{"compound": "entrance-channel complex of the gas-phase ReCl5 + SiH(CH3)3 → ReHCl4 + SiCl(CH3)3 exchange reaction", "system": "in the S = 1 spin state", "method": "PBE0-D3(BJ)//ωB97X-D3(BJ) (ωB97X-V for some structures)", "remark": "not checked against measurements; strong spin-orbit coupling is left out", "relative enthalpy at 298 K (vs. separated reactants) [kJ mol⁻¹]": -48.6}
{"compound": "the product complex of the gas-phase ligand exchange Al(C2H5)Cl2 + Zn(C2H5)2 → Al(C2H5)2Cl + Zn(C2H5)Cl", "system": "singlet", "method": "r2SCAN-D4//ωB97X-D3(BJ)", "remark": "not checked against measurements", "relative enthalpy at 298 K (vs. separated reactants) [kJ mol⁻¹]": -116.2}
{"compound": "intermediate complex in the ligand exchange Rh(CH2CHCH2)(CO)2 + SiCl(CH3)3 → RhCl(CO)2 + Si(CH2CHCH2)(CH3)3 in the gas phase", "system": "S = 0, its only reacting bonds being the original Rh–C and the newly formed Rh–Cl", "method": "PBE0-D3(BJ)//ωB97X-D3(BJ)", "remark": "not checked against measurements", "relative enthalpy at 298 K (vs. separated reactants) [kJ mol⁻¹]": 51.2}
{"compound": "product complex of the gas-phase protolysis Ti(N(CH3)2)4 + (CH3)3CNH2 → Ti((CH3)3CNH)(N(CH3)2)3 + HN(CH3)2", "system": "calculated as a singlet", "method": "ωB97M-V//ωB97X-D3(BJ)", "remark": "not checked against measurements", "relative enthalpy at 298 K (vs. separated reactants) [kJ mol⁻¹]": -31.6}
{"compound": "an intermediate of the gas-phase ligand exchange Ni(acac)2 + Al(CH3)3 → Ni(acac)(CH3) + Al(acac)(CH3)2", "system": "triplet, with both the old and the new bonds; acac: acetylacetonate", "method": "r2SCAN-D4//ωB97X-D3(BJ)", "remark": "not checked against measurements; a ground state's spin is unsure", "relative enthalpy at 298 K (vs. separated reactants) [kJ mol⁻¹]": -121.0}
{"compound": "the reactant complex of the gas-phase ligand exchange WCl5 + Ga(CH3)3 → W(CH3)Cl4 + Ga(CH3)2Cl", "system": "doublet", "method": "r2SCAN-D4//ωB97X-D3(BJ)", "remark": "not checked against measurements; strong spin-orbit coupling is left out", "relative enthalpy at 298 K (vs. separated reactants) [kJ mol⁻¹]": -25.1}
{"compound": "entrance-channel complex of the gas-phase SiH2ClCH3 + AlH3 → SiH3Cl + AlH2(CH3) exchange reaction", "system": "calculated as a singlet", "method": "PW6B95-D3(BJ)//ωB97X-D3(BJ)", "remark": "not checked against measurements", "relative enthalpy at 298 K (vs. separated reactants) [kJ mol⁻¹]": -41.3}
{"compound": "product complex of the gas-phase ligand exchange ScCp2Cl + GeH4 → ScHCp2 + GeH3Cl", "system": "calculated as a singlet", "method": "ωB97M-V//ωB97X-D3(BJ)", "remark": "not checked against measurements", "relative enthalpy at 298 K (vs. separated reactants) [kJ mol⁻¹]": 91.6}